Calculated properties

According to rMS-RPBEl, ilmenite-type ZnGeO3 (space group R-3) has a mh* (harmonic average over directions) of 2.114 mₑ.
At the HISS level, a Ta-on-W substitution in MoReS8W2 (space group Imm2) (1 in every 4 substituted) (remark: doubtful: the average over energy may be far from the value at the Fermi level itself, and can even change the other way) shows an electronic density of states near the Fermi level (within about 0.4 eV) of 0.166 states/eV per atom.
At the HSE06 level, the (0001) surface of Pd3Cu (space group P63/mmc) (6.7 Å film) (remark: doubtful: the k-mesh, or the interpolation on it, may be too coarse) shows a work function of 5.2 eV.
According to PET-OMat-S (machine-learned potential), C2InZnZr4 (space group P-6m2) (remark: without LO-TO splitting) has a highest optical phonon frequency at Γ of 553 cm^-1.
According to HSE06, the (110) F6KMnRb surface (space group F-43m) (8.8 Å slab) has an average nearest-neighbor distance of 2.036 Å, a slab thickness between the outermost nuclei of 8.305 Å and a shortest interatomic distance d_min of 1.785 Å.
At the PBEsol+D3 level, the (100) Cl2Cs2I2Sn surface (space group I4/mmm) (11.1 Å slab) shows an E_vac − E_CBM of 2.9 eV.
According to PBEsol, the (11-20) AuCuGa2O4 surface (space group P-6m2) (4.5 Å slab) has an ionization potential (IP) of 4.8 eV.
At the SevenNet-l3i5 (machine-learned potential) level, a neutral Li interstitial defect in NbO5Ta (space group Pm) (vs. pure elements, 28 atoms/cell) shows a defect formation enthalpy ΔHf of -1.9 eV.
According to PBEsol, the (10-11) BaMg2O8P2 surface (space group P-3) (4.0 Å slab) has an ionization potential (IP) of 6.4 eV.
At the SevenNet-0 (machine-learned potential) level, an Au-on-Pt substitution in Nb2PtSi2 (space group C2/m) (1 in every 6 substituted) shows an energy of substitution of 1.5 eV.
At the r²SCAN+D3(BJ) level, 1T-PdSe2 shows a unit cell dimension a of 3.748 Å, a length of lattice vector c of 4.868 Å, a mass per unit volume of 7.411 g cm⁻³, an average nearest-neighbor distance of 2.521 Å and an average distance d_avg from Se to the 3 nearest atoms of 2.521 Å. When PdSe2 (distorted pyrite-type orthorhombic, Pbca) is measured, the density is 6.77 g/cm³.
According to PBEsol, the (110) surface of Co3Ga2Al (space group P4/mmm) (8.0 Å film) has a work function of 5.0 eV.
At the PET-MAD-S 1.6+D3(BJ) (machine-learned potential) level, a neutral Rh self-interstitial in P2Rh2Sr (space group P3221) (vs. pure elements, 30 atoms/cell) shows a defect formation enthalpy ΔHf of 0.9 eV.
According to HSE06, the (110) Co2La6N surface (space group C2/m) (11.2 Å slab) (remark: doubtful: it includes the strain energy of another functional's geometry) has an E_surf of 0.6 J m⁻².
According to r2SCAN, the (100) Sb2Ti5Zn surface (space group I4/mcm) (10.4 Å slab) has an E_surf of 1.6 J m⁻².
According to r2SCAN, the (010) Ca2Fe2Ge2N surface (space group C2/m) (5.9 Å slab) has an electronic density of states near the Fermi level (within about 0.2 eV) of 0.363 states/eV per atom, a spin polarisation of the electronic states near the Fermi level of 41.00 % and a maximum site-projected spin moment of 2.620 μ_B.
According to r2SCAN, the (100) Pd2Y3 surface (space group P4/mbm) (11.5 Å slab) has an E_surf of 1.2 J m⁻².
At the MEAM (force field) level, Co2Pt3 (space group I4/mmm) shows an average volume per atom of 14 Å³ per atom.
According to HSE06, a neutral Sr-on-Ca antisite defect in BiCaNa3Sb2Sr2 (space group Amm2) (vs. pure elements, 36 atoms/cell) (remark: doubtful: it includes the strain energy of another functional's geometry) has a defect formation enthalpy ΔHf of -0.2 eV.
According to vdW-DF-C09, a neutral H interstitial defect in Ge3Ti5 (space group Fmmm) (32-atom supercell) has an electronic density of states near the Fermi level (within about 0.4 eV) of 1.002 states/eV per atom.
At the SOGGA level, Nb4SiZn (space group P4/mcc) shows an electronic density of states near the Fermi level (within about 0.4 eV) of 0.719 states/eV per atom.
At the HSE06 level, a N-on-O substitution (site 2 of 3) in GeNaO5Sb (space group C2/c) (1 in every 20 substituted) shows an energy of substitution of 4.9 eV.
According to PBEsol, CePPd (space group P63/mmc) has an average volume per atom of 19 Å³ per atom.
At the r2SCAN level, a neutral Ni vacancy (9-fold site) in Ga2Ni4SrY2 (space group C2/m) (27-atom supercell) shows an average outward displacement of the defect's nearest neighbors of 0.045 Å and a maximum change in position of a host atom of 0.139 Å.
According to r²SCAN+D3(BJ), Al2PSb (space group I-42d) has a calculated lowest direct band-gap energy E_dir of 1.491 eV.
At the PBEsol level, Co2GeLa2Pb3Si2 (space group C2) shows a longitudinal acoustic velocity (polycrystalline average) of 3.988 km/s, a polycrystalline shear wave velocity of 2.207 km/s and a Debye characteristic temperature from elastic data of 264.8 K.
According to PBEsol, the (11-20) surface of MgSc4PdCu2 (space group R-3m) (11.7 Å film) has an electronic density of states near the Fermi level (within about 0.2 eV) of 0.922 states/eV per atom.
At the r2SCAN level, the (100) surface of SrScPt2Zn (space group I-4m2) (4.2 Å film) shows an average nearest-neighbor distance of 2.622 Å, a slab thickness between the outermost nuclei of 2.498 Å and a shortest interatomic distance d_min of 2.486 Å.
According to r2SCAN, the (001) CaNi4Si2 surface (space group P42/mnm) (9.0 Å slab) has an electronic density of states near the Fermi level (within about 0.2 eV) of 0.672 states/eV per atom.
According to HSE06, As3BeMgPSi2 (space group P1) has an effective mass of electrons of 0.36 mₑ.
According to r2SCAN, Cs2RbCr3Se6 (space group Cm) has an incompressibility of 47 GPa.
At the LDA level, a Pb-on-Si substitution in Si2Ti (space group P3212) (1 in every 18 substituted) shows an electronic density of states near the Fermi level (within about 0.4 eV) of 0.445 states/eV per atom.